Simulation summary

Zr6CuTe2 in P-62m was studied in PET-OMat-S (machine-learned potential) (remark: without LO-TO splitting), where its highest zone-center phonon equals 222 cm-1.
The point defect V(Ga)^{0} in calcium gallium oxide CaGa2O4 in Fd-3m (28-atom supercell) was studied in HSE, where its calculated widest gap near the Fermi level equals 2.654 eV, its calculated gap between filled and empty levels equals 0.595 eV, its net spin moment of the cell equals 3 μB and its largest spin moment on one atom equals 0.525 μB.
Within HISS, the (010) surface of HgZn4S3Te2 in Cm (4.1-Å-thick slab) is found to have a calculated band gap of 3.51 eV.
Within HSE, B4PAsSb2 in R3m is found to have a calculated band gap of 1.14 eV.
The (110) surface of tungsten titanium oxide WTiO4 in Pmc2_1 (7.2-Å-thick slab) was studied in HSE12s+SOC (remark: doubtful: this k-mesh is coarse for a metal), where its electron affinity equals 3.93 eV.
The (010) surface of Fe-Co-Al compound FeCo5Al6 in Cmmm (18.0-Å-thick slab) was studied in GGA-PBEsol, where its density of states within about 0.2 eV of the Fermi level equals 0.612 states/eV per atom.
The (100) surface of Ag-In compound Ag3In in I4/mmm (8.3-Å-thick slab) was studied in HSE (remark: doubtful), where its density of states within about 0.2 eV of the Fermi level equals 0.260 states/eV per atom.
BaCa3Ru4O12 in Pm was studied in SevenNet-0 (machine-learned potential), where its transverse speed of sound in a polycrystal equals 2.929 km/s and its elastic Debye temperature equals 425.6 K.